DFT (LDA) gives a two-dimensional (2D) nanosheet of GeO in P4/nmm, #129 (1 layer) a valence band maximum below the vacuum level of 5.83 eV.
PW91 predicts that tetragonal HfO2 (100) (9.0 Å film) has a valence band maximum below the vacuum level of 4.98 eV.
PBE+D3(BJ) predicts that a two-dimensional (2D) nanosheet of BiSb3S3Te3 in Cm, #8 (2 layers) (remark: doubtful) has a valence band maximum below the vacuum level of 5.81 eV.
r2SCAN+D3(BJ) gives a two-dimensional (2D) nanosheet of AlCl3 in C2/m, #12 (1 layer) a valence band maximum below the vacuum level of 8.29 eV.
DFT (PBE) predicts that rhombohedral LiNbO3 (11-20) in R3c, #161 (10.3 Å film) has a valence band maximum below the vacuum level of 7.03 eV.
DFT (PBE) predicts that Tl2CdGeTe4 (100) in I-42m, #121 (12.5 Å film) has a valence band maximum below the vacuum level of 5.27 eV.
HSE06@PBE gives the (001) surface of rock-salt CaSe in Fm-3m (11.8 Å film) a valence band maximum below the vacuum level of 5.36 eV.
DFT (PBE) predicts that a two-dimensional (2D) nanosheet of Si5C3 has a valence band maximum below the vacuum level of 4.85 eV.
DFT (r2SCAN) predicts that the (110) surface of tetragonal SiS2 in I-42d (11.7 Å film) has a valence band maximum below the vacuum level of 7.03 eV.
PBE0@PBE gives α-quartz GeO2 (0001) (5.7 Å film) a valence band maximum below the vacuum level of 9.86 eV.
DFT (LDA) predicts that a two-dimensional (2D) nanosheet of Re3Se4Cl in P-1, #2 (2 layers) has a valence band maximum below the vacuum level of 6.45 eV.
DFT (PBE) gives Pt2S2SeTe (010) in Cm, #8 (3.8 Å film) a valence band maximum below the vacuum level of 4.79 eV.
DFT (PBEsol) predicts that the (11-20) surface of NaYF4 in R-3m (7.9 Å film) has a valence band maximum below the vacuum level of 7.71 eV.
DFT (LDA) predicts that AlB2N3 (100) in Imm2, #44 (4.1 Å film) has a valence band maximum below the vacuum level of 5.79 eV.
rSCAN gives diamond-cubic Ge (110) (4.0 Å film, hydrogen-capped) a valence band maximum below the vacuum level of 5.12 eV.
HSEsol predicts that GaAlSb2 (11-20) in R3m, #160 (4.3 Å film) has a valence band maximum below the vacuum level of 5.44 eV.